DFT results

Calculations on an N atom (in C8H24N4Ta; bonded to 2 C and Ta; one of 2 alike) of reacted Ta(NMe2)5 (split into C8H24N4Ta (on Mo) and C2H6N (on Mo)) on bare Mo(110) surface (areal coverage of 0.89 per square nanometer) with r2SCAN+rVV10 (remark: other products may be lower) yield an internuclear distance of the nitrogen-carbon bond of 1.45 angstrom, an internuclear distance of the nitrogen-tantalum bond of 2.08 angstrom and a height h above the top non-H atom of the adsorbate-free slab of 4.5 angstrom.
With r2SCAN+rVV10, we obtain for an N atom (in C6H18N3Ti; bonded to 2 C and Ti, and to Ga of the surface) of the adsorbed product of the step O-H* + Ti(NMe2)4 → O-Ti(NMe2)3* + HNMe2 on amorphous InGaZnO4 with 6.9 OH groups/nm² (areal coverage of 0.86 per square nanometer) (remark: one small patch, and a learned potential made the glass; the surface is metastable, as it has a lower form; the product may have lower forms) an internuclear distance of the nitrogen-carbon bond of 1.47 angstrom, an internuclear distance of the nitrogen-titanium bond of 2.23 angstrom, a length of the N-Ga bond to the substrate of 1.96 angstrom and a height h above the top non-H atom of the adsorbate-free slab of 0.8 angstrom.
With r2SCAN+rVV10, we obtain for an N atom (in C3H9NSi; bonded to 2 C and Si; accepting an H bond from O) of the adsorbed product of the step O-SiMe2(NMe2)* + H → O-SiMe(NMe2)* + CH4 (earlier: SiMe2(NMe2)2 binds at O-H and loses NMe2 as HNMe2) on silanol-terminated SiO2 (α-cristobalite, (101) face) with 4.9 single ≡Si–OH sites per nm² (areal coverage of 0.61 per square nanometer) (remark: the product may have lower forms) an internuclear distance of the nitrogen-carbon bond of 1.47 angstrom, an internuclear distance of the nitrogen-silicon bond of 1.76 angstrom, a H···A hydrogen-bond length (accepted from O) of 1.65 angstrom and a height h above the top non-H atom of the adsorbate-free slab of 1.7 angstrom.
With r2SCAN+rVV10, we obtain for an N atom (in C9H24HfN3; bonded to 2 C and Hf; one of 3 alike) of the adsorbed product of the step Ge-H* + Hf(NEtMe)4 → Ge-Hf(NEtMe)3* + HNEtMe on Ge(100)-(2×1), with one H on each dimer atom (coverage 0.78 per nm²) (remark: the product may have lower forms) an internuclear distance of the nitrogen-carbon bond of 1.45 angstrom, an internuclear distance of the nitrogen-hafnium bond of 2.01 angstrom and a height h above the top non-H atom of the adsorbate-free slab of 3.0 angstrom.
Calculations on an N atom (in C9H24HfN3; bonded to 2 C and Hf) of the adsorbed product of the step Hf(NEtMe)4 → Hf(NEtMe)3* + NEtMe* on clean β-Si3N4(0001) surface (areal coverage of 0.67 per square nanometer) with r2SCAN+rVV10 (remark: the surface is metastable, as it has a lower form; the product may have lower forms) yield an internuclear distance of the nitrogen-carbon bond of 1.45 angstrom, an internuclear distance of the nitrogen-hafnium bond of 2.02 angstrom and a height h above the top non-H atom of the adsorbate-free slab of 3.2 angstrom.
With r2SCAN+rVV10, we obtain for an N atom (bonded to 2 C and Si, and to Al of the surface) of intact adsorbed SiH2(NMe2)2 on clean NiAl(110) slab (areal coverage of 1.08 per square nanometer) an internuclear distance of the nitrogen-carbon bond of 1.48 angstrom, an internuclear distance of the nitrogen-silicon bond of 1.82 angstrom, a length of the N-Al bond to the substrate of 2.16 angstrom and a height h above the top non-H atom of the adsorbate-free slab of 2.3 angstrom.
With HSE06 at r2SCAN's lattice, we obtain for interstitial N in 3C-SiC (F-43m) (3C polytype, charge +2, C2v symmetry) a nitrogen–carbon bond distance in the defect center of 1.260 angstrom.
Calculations on an N atom (bonded to C) of gaseous hydrogen cyanide (HCN) (isolated molecular species) with r2SCAN+rVV10 yield an internuclear distance of the nitrogen-carbon bond of 1.15 angstrom.
With r2SCAN+rVV10, we obtain for an N atom (in C6H18N3Si; bonded to 2 C and Si, and to Si of the surface) of reacted SiH(NMe2)3 (split into C6H18N3Si (on Si) and H (on Ni)) on bare NiSi(010), in the setting Pnma, whose b is the shortest axis (coverage 0.89 per nm²) (remark: the thin slab distorts; the surface is metastable, as it has a lower form; other products may be lower) an internuclear distance of the nitrogen-carbon bond of 1.49 angstrom, an internuclear distance of the nitrogen-silicon bond of 1.91 angstrom, a length of the N-Si bond to the substrate of 1.97 angstrom and a height h above the top non-H atom of the adsorbate-free slab of 2.0 angstrom.
Calculations on an N atom (bonded to 2 C and Hf) of intact adsorbed Hf(NEtMe)4 on bare Ru(0001) surface (areal coverage of 0.63 per square nanometer) with r2SCAN+rVV10 yield an internuclear distance of the nitrogen-carbon bond of 1.45 angstrom, an internuclear distance of the nitrogen-hafnium bond of 2.09 angstrom and a height h above the top non-H atom of the adsorbate-free slab of 4.6 angstrom.
Calculations on an N atom (bonded to 2 C, and to Si of the surface) of intact adsorbed pyridine on clean (100) surface of silicon with p(2×2) ordering of buckled dimers (areal coverage of 0.85 per square nanometer) with r2SCAN+rVV10 yield an internuclear distance of the nitrogen-carbon bond of 1.35 angstrom, a length of the N-Si bond to the substrate of 1.89 angstrom and a height h above the top non-H atom of the adsorbate-free slab of 1.3 angstrom.
With r2SCAN+rVV10, we obtain for an N atom (in C4H12NSi; bonded to 2 C and Si, and to Ga of the surface) of reacted SiMe3(NMe2) (split into C4H12NSi (on Ga and N) and CH3 (on Ga)) on clean GaN(10-10) slab (areal coverage of 1.01 per square nanometer) (remark: other products may be lower) an internuclear distance of the nitrogen-carbon bond of 1.49 angstrom, an internuclear distance of the nitrogen-silicon bond of 1.86 angstrom, a length of the N-Ga bond to the substrate of 2.07 angstrom and a height h above the top non-H atom of the adsorbate-free slab of 1.8 angstrom.
Calculations on an N atom (bonded to 3 C, and to Ti of the surface) of intact adsorbed NMe3 on bare C54-TiSi2(001) (coverage 0.64 per nm²) with r2SCAN+rVV10 (remark: the thin slab distorts; the surface is metastable, as it has a lower form) yield an internuclear distance of the nitrogen-carbon bond of 1.48 angstrom, a length of the N-Ti bond to the substrate of 2.40 angstrom and a height h above the top non-H atom of the adsorbate-free slab of 2.5 angstrom.
With r2SCAN+rVV10, we obtain for an N atom (bonded to 2 C and Si, and to Hf of the surface) of intact adsorbed trimethyl(pyrrolidino)silane on amorphous HfO2 with 6.7 OH groups/nm² (areal coverage of 0.84 per square nanometer) (remark: one small patch, and a learned potential made the glass) an internuclear distance of the nitrogen-carbon bond of 1.49 angstrom, an internuclear distance of the nitrogen-silicon bond of 1.81 angstrom, a length of the N-Hf bond to the substrate of 2.68 angstrom and a height h above the top non-H atom of the adsorbate-free slab of -0.9 angstrom.
Calculations on an N atom (in C6H18N3O3Zr; bonded to 2 C and Zr) of the adsorbed product of the step O-Zr(NMe2)3* + O3 → O-Zr(NMe2)2(NMeCH2-OOOH)* (earlier: Zr(NMe2)4 binds at O-H and loses NMe2 as HNMe2) on hydroxylated monoclinic ZrO2(-111), with 4.5 bridging OH per nm² (coverage 0.75 per nm²) with r2SCAN+rVV10 (remark: the product may have lower forms) yield an internuclear distance of the nitrogen-carbon bond of 1.45 angstrom, an internuclear distance of the nitrogen-zirconium bond of 2.09 angstrom and a height h above the top non-H atom of the adsorbate-free slab of 3.2 angstrom.
Calculations on an N atom (in C6H18HfN3; bonded to 2 C and Hf) of the adsorbed product of the step Hf(NMe2)4 → Hf(NMe2)3* + NMe2* on bare Rh(111) surface (areal coverage of 1.01 per square nanometer) with r2SCAN+rVV10 (remark: the product may have lower forms) yield an internuclear distance of the nitrogen-carbon bond of 1.45 angstrom, an internuclear distance of the nitrogen-hafnium bond of 2.05 angstrom and a height h above the top non-H atom of the adsorbate-free slab of 3.8 angstrom.
With r2SCAN+rVV10, we obtain for an N atom (bonded to 2 C and Si, and to Al of the surface; one of 2 alike) of intact adsorbed SiH(NMe2)3 on clean α-Al2O3(0001) surface (areal coverage of 0.73 per square nanometer) an internuclear distance of the nitrogen-carbon bond of 1.50 angstrom, an internuclear distance of the nitrogen-silicon bond of 1.85 angstrom, a length of the N-Al bond to the substrate of 2.02 angstrom and a height h above the top non-H atom of the adsorbate-free slab of 2.3 angstrom.
Calculations on an N atom (bonded to 2 C, and to Ir of the surface) of intact adsorbed pyridine on bare Ir(111) (coverage 0.98 per nm²) with r2SCAN+rVV10 yield an internuclear distance of the nitrogen-carbon bond of 1.40 angstrom, a length of the N-Ir bond to the substrate of 2.14 angstrom and a height h above the top non-H atom of the adsorbate-free slab of 2.1 angstrom.
With r2SCAN+rVV10, we obtain for an N atom (bonded to 2 C and Ti, and to Ru of the surface; one of 2 alike) of intact adsorbed Ti(NMe2)4 on clean RuAl(110) slab (areal coverage of 1.00 per square nanometer) an internuclear distance of the nitrogen-carbon bond of 1.47 angstrom, an internuclear distance of the nitrogen-titanium bond of 2.06 angstrom, a length of the N-Ru bond to the substrate of 2.18 angstrom and a height h above the top non-H atom of the adsorbate-free slab of 2.4 angstrom.
With r2SCAN+rVV10, we obtain for an N atom (bonded to 2 C and Si; one of 2 alike) of gaseous bis(dimethylamino)dimethylsilane (SiMe2(NMe2)2) (isolated molecule) an internuclear distance of the nitrogen-carbon bond of 1.45 angstrom and an internuclear distance of the nitrogen-silicon bond of 1.72 angstrom.
Calculations on an N atom (bonded to 2 C and Si; one of 2 alike) of gaseous bis(dimethylamino)silane (SiH2(NMe2)2) (isolated molecular species) with r2SCAN+rVV10 yield an internuclear distance of the nitrogen-carbon bond of 1.45 angstrom and an internuclear distance of the nitrogen-silicon bond of 1.71 angstrom.
Calculations on an N atom (bonded to C and N, and to Ti of the surface) of intact adsorbed 1,2,4-triazole on clean TiN(100) slab (areal coverage of 0.86 per square nanometer) with r2SCAN+rVV10 yield an internuclear distance of the nitrogen-carbon bond of 1.33 angstrom, a bond distance R(N–N) of 1.35 angstrom, a length of the N-Ti bond to the substrate of 2.24 angstrom and a height h above the top non-H atom of the adsorbate-free slab of 2.2 angstrom.
Calculations on an N atom (in C6H18HfN3; bonded to 2 C and Hf, and to In of the surface) of the adsorbed product of the step Hf(NMe2)4 → Hf(NMe2)3* + NMe2* on clean InP(110) slab (areal coverage of 0.68 per square nanometer) with r2SCAN+rVV10 (remark: the product may have lower forms) yield an internuclear distance of the nitrogen-carbon bond of 1.48 angstrom, an internuclear distance of the nitrogen-hafnium bond of 2.18 angstrom, a length of the N-In bond to the substrate of 2.39 angstrom and a height h above the top non-H atom of the adsorbate-free slab of 1.7 angstrom.
With r2SCAN+rVV10, we obtain for an N atom (in C4H12NSi; bonded to 2 C and Si, and to Si of the surface) of reacted SiH3(NEt2) (split into C4H12NSi (on Co and Si) and H (on Co and Si)) on pristine CoSi2(111) terminated by a complete Si–Co–Si triple layer (areal coverage of 0.91 per square nanometer) (remark: other products may be lower) an internuclear distance of the nitrogen-carbon bond of 1.50 angstrom, an internuclear distance of the nitrogen-silicon bond of 1.88 angstrom, a length of the N-Si bond to the substrate of 1.97 angstrom and a height h above the top non-H atom of the adsorbate-free slab of 2.1 angstrom.
Calculations on an N atom (bonded to C and Ta) of gaseous (tert-butylimido)tris(diethylamido)tantalum (Ta(NtBu)(NEt2)3) (isolated molecular species) with r2SCAN+rVV10 yield an internuclear distance of the nitrogen-carbon bond of 1.43 angstrom and an internuclear distance of the nitrogen-tantalum bond of 1.78 angstrom.
Calculations on an N atom (bonded to 2 C) of gaseous pyridine (isolated molecular species) with r2SCAN+rVV10 yield an internuclear distance of the nitrogen-carbon bond of 1.33 angstrom.
Calculations on an N atom (bonded to 2 C and Al; one of 4 alike) of gaseous tris(dimethylamido)aluminium dimer ([Al(NMe2)3]2) (isolated molecule) with r2SCAN+rVV10 yield an internuclear distance of the nitrogen-carbon bond of 1.44 angstrom and an internuclear distance of the nitrogen-aluminum bond of 1.80 angstrom.
Calculations on an N atom (bonded to 2 C and Ta; one of 3 alike) of gaseous (tert-butylimido)tris(dimethylamido)tantalum (Ta(NtBu)(NMe2)3) (isolated molecular species) with r2SCAN+rVV10 yield an internuclear distance of the nitrogen-carbon bond of 1.45 angstrom and an internuclear distance of the nitrogen-tantalum bond of 2.00 angstrom.
With r2SCAN+rVV10, we obtain for an N atom (in C2H6N; bonded to 2 C, and to Ti of the surface) of the adsorbed product of the step SiMe3(NMe2) → SiMe3* + NMe2* on pristine rutile TiO2(110) (areal coverage of 0.87 per square nanometer) (remark: the product may have lower forms) an internuclear distance of the nitrogen-carbon bond of 1.45 angstrom, a length of the N-Ti bond to the substrate of 1.89 angstrom and a height h above the top non-H atom of the adsorbate-free slab of 1.0 angstrom.
Calculations on an N atom (bonded to 2 C and Ga; one of 3 alike) of gaseous tris(dimethylamido)gallium (Ga(NMe2)3) (isolated molecular species) with r2SCAN+rVV10 yield an internuclear distance of the nitrogen-carbon bond of 1.44 angstrom and an internuclear distance of the nitrogen-gallium bond of 1.81 angstrom.